Crystal & Case & Theory & Remark & Result \\
\hline
Si(100)-(2×1), with one F on each dimer atom & etch step (*Si)2(*SiF)Si• + SF4(g) → (*Si)2(*SiF)SiF + SF3(g) (the dangling bond taking F from SF4), 1.18 nm² cell & HSE06-D3(BJ)//r2SCAN+rVV10 with a ωB97M-V cluster correction & not checked against measurements & adsorption energy before reaction (negative if bound) -0.11 eV; reaction energy (from the separated reactants to the adsorbed products, before desorption) -1.75 eV \\
elementary step *Hf(NH2)Br3 → *Hf(HBr)(NH)Br2 on the Hf/N-terminated (100) surface of HfN & - & harmonic transition-state theory on optB88-vdW//rev-vdW-DF2 & the same calculation in rev-vdW-DF2 missed its lab check on barriers & log10 of the forward rate constant in s⁻¹ (200 °C) -16.7; log10 of the forward rate constant in s⁻¹ (300 °C) -11.2; log10 of the forward rate constant in s⁻¹ (400 °C) -7.3; log10 of the backward rate constant in s⁻¹ (300 °C) 11.0 \\
amorphous indium zinc oxide with an atomic In:Zn ratio of 2:1 & O atom (bonded to 3 In and 1 Zn; 2.22 Å from the defect) at interstitial H (charge -1; as a hydroxyl; nearest metals Zn at 2.2 Å, In at 2.3 Å, In at 2.4 Å, In at 2.6 Å and Zn at 2.7 Å) & HSE06 on r2SCAN geometries & such values missed their lab check; a learned potential made the glass; it may ionize in a larger cell; metals trap two of the electrons, and in HSE06 such forms are almost never as stable as charge +1; includes a lasting rearrangement of the glass & quadrupole coupling C_Q of ¹⁷O 4.16 MHz \\
SiH3SiH2 adsorbed on Si-terminated HfSi(210) (axes b < c < a) & - & rev-vdW-DF2 & an adsorbate has partly split & work function change on adsorption (one adsorbate per 1.07 nm²) 0.16 eV \\